Computed values

With LDA, we obtain for the (10$\bar{1}$1) face of PtCu (R$\bar{3}$m) (film thickness 4.6 Å) a γ$_{surf}$ of 2.15 J/m2.